Calculated properties

Compound & Symmetry & Theory & Density [g/cm³] & Energy above competing phases [meV/atom] & States at Fermi level [per eV per atom] \\
\hline
CdEr$_{2}$Ge$_{2}$ & P4/mbm, no. 127 & r²SCAN & 9.12 & -27 & 0.27 \\